Calculated properties

We ran r2SCAN+rVV10 and r2SCAN on MgIn2Te4 [P-42m] and found that its position of the strongest infrared absorption band is 147 cm^-1, its integrated IR intensity (strongest peak) is 324 km/mol, its total IR intensity is 1200 km/mol and its ωLO,max is 275 cm^-1.
We ran DFT-r2SCAN on ZnP2 [Pna2_1] and found that its position of the strongest infrared absorption band is 241 cm^-1, its integrated IR intensity (strongest peak) is 52.6 km/mol, its total IR intensity is 223 km/mol and its ωLO,max is 474 cm^-1.
When 2H-CuCrO2 is calculated with r2SCAN+U and HSE06, the position of the strongest infrared absorption band is 506 cm^-1, the integrated IR intensity (strongest peak) is 1603 km/mol, the total IR intensity is 2096 km/mol and the ωLO,max is 772 cm^-1.
We ran r2SCAN+rVV10 and r2SCAN on defect stannite ZnIn2Se4 [I-42m] and found that its position of the strongest infrared absorption band is 199 cm^-1, its integrated IR intensity (strongest peak) is 690 km/mol, its total IR intensity is 1222 km/mol and its ωLO,max is 241 cm^-1.
When BaMn2O4(O2)2 [Fddd] is calculated with r2SCAN and HSE06, the position of the strongest infrared absorption band is 435 cm^-1, the integrated IR intensity (strongest peak) is 4615 km/mol, the total IR intensity is 7141 km/mol and the ωLO,max is 1150 cm^-1.
When GdCrO4 [I4122] is calculated with r2SCAN+U and HSE06, the position of the strongest infrared absorption band is 750 cm^-1, the integrated IR intensity (strongest peak) is 2203 km/mol, the total IR intensity is 5992 km/mol and the ωLO,max is 939 cm^-1.
When Ca2GaAlO5 [Ima2] is calculated with DFT-r2SCAN, the position of the strongest infrared absorption band is 406 cm^-1, the integrated IR intensity (strongest peak) is 1342 km/mol, the total IR intensity is 6330 km/mol and the ωLO,max is 763 cm^-1.
When CaMg3SiN4 [I4_1/a] is calculated with DFT-r2SCAN, the position of the strongest infrared absorption band is 795 cm^-1, the integrated IR intensity (strongest peak) is 1013 km/mol, the total IR intensity is 8555 km/mol and the ωLO,max is 905 cm^-1.
When NiScF6 [R-3] is calculated with r2SCAN+U and PBEsol+U, the position of the strongest infrared absorption band is 485 cm^-1, the integrated IR intensity (strongest peak) is 1664 km/mol, the total IR intensity is 4042 km/mol and the ωLO,max is 647 cm^-1.
We ran r2SCAN+U and HSE06 on Ca6Ni5O15 [P21] and found that its position of the strongest infrared absorption band is 480 cm^-1, its integrated IR intensity (strongest peak) is 1592 km/mol, its total IR intensity is 15962 km/mol and its ωLO,max is 686 cm^-1.
We ran r2SCAN+rVV10 and r2SCAN on C2H6KN4O4P [Fdd2] and found that its position of the strongest infrared absorption band is 3274 cm^-1, its integrated IR intensity (strongest peak) is 2149 km/mol, its total IR intensity is 13702 km/mol and its ωLO,max is 3572 cm^-1.
We ran DFT-r2SCAN on kesterite-type Cu2ZnGeS4 and found that its position of the strongest infrared absorption band is 359 cm^-1, its integrated IR intensity (strongest peak) is 486 km/mol, its total IR intensity is 1706 km/mol and its ωLO,max is 387 cm^-1.